Calculated properties

MgVSiO4 (space group Imma, No. 74) by r2SCAN+U -> largest atom-resolved magnetic moment 2.13 μB, magnetisation μ_0M 0.00 T, energy advantage of parallel spin alignment over the best alternative arrangement -234 meV per magnetic atom
LiMnF3 (space group Pc, No. 7) by r2SCAN+U -> largest atom-resolved magnetic moment 4.22 μB, magnetisation μ_0M 0.00 T, energy advantage of parallel spin alignment over the best alternative arrangement -13 meV per magnetic atom
CrGe2 (space group I4/mmm, No. 139) by r²SCAN -> largest atom-resolved magnetic moment 2.93 μB, magnetisation μ_0M 0.00 T, Fermi-level spin polarization magnitude 0.00 %, energy advantage of parallel spin alignment over the best alternative arrangement -16 meV per magnetic atom
Ra2U2O7 (space group Fd-3m, No. 227) by r2SCAN+U -> largest atom-resolved magnetic moment 0.93 μB, magnetisation μ_0M 0.00 T, energy advantage of parallel spin alignment over the best alternative arrangement -6 meV per magnetic atom
TaNi2B2 (space group I4/mmm, No. 139) by r²SCAN (remark: the magnetic order is undecided) -> largest atom-resolved magnetic moment 0.16 μB, magnetisation μ_0M 0.00 T, Fermi-level spin polarization magnitude 0.00 %, energy advantage of parallel spin alignment over the best alternative arrangement -1 meV per magnetic atom
brownmillerite Sr2Fe2O5 (space group Ima2, No. 46) by r²SCAN -> largest atom-resolved magnetic moment 3.76 μB, magnetisation μ_0M 0.00 T, energy advantage of parallel spin alignment over the best alternative arrangement -302 meV per magnetic atom; vs observed: Sr2Fe2O5 (Pnma): ordered moment 4.5 μB (for Fe, 77 K)
Sc4Tc3In (space group Pmma, No. 51) by r²SCAN -> largest atom-resolved magnetic moment 1.16 μB, magnetisation μ_0M 0.00 T, Fermi-level spin polarization magnitude 0.00 %, energy advantage of parallel spin alignment over the best alternative arrangement -38 meV per magnetic atom
Na3CaFe2(PO4)3 (space group R-3c, No. 167) by r2SCAN+U -> largest atom-resolved magnetic moment 3.46 μB, energy advantage of parallel spin alignment over the best alternative arrangement -4.2 meV per magnetic atom
Be2Mn2Al3Rh5Se16 (space group P2/m, No. 10) by r²SCAN -> largest atom-resolved magnetic moment 4.20 μB, Fermi-level spin polarization magnitude 0.00 %, energy advantage of parallel spin alignment over the best alternative arrangement -16 meV per magnetic atom
NiS (space group Fm-3m, No. 225) by r²SCAN -> largest atom-resolved magnetic moment 1.23 μB, magnetisation μ_0M 0.00 T, energy advantage of parallel spin alignment over the best alternative arrangement -268 meV per magnetic atom; vs observed: NiS (NiAs type, P63/mmc): ordered moment 1.7 μB (for Ni, low-temperature phase, approximate)
FeNiPt (space group P3112, No. 151) by r²SCAN -> largest atom-resolved magnetic moment 3.25 μB, magnetisation μ_0M 1.26 T, Fermi-level spin polarization magnitude 57 %, energy advantage of parallel spin alignment over the best alternative arrangement 54 meV per magnetic atom
Ni3MnO4 (space group Pm-3m, No. 221) by r2SCAN+U -> largest atom-resolved magnetic moment 4.16 μB, magnetisation μ_0M 0.00 T, energy advantage of parallel spin alignment over the best alternative arrangement -84 meV per magnetic atom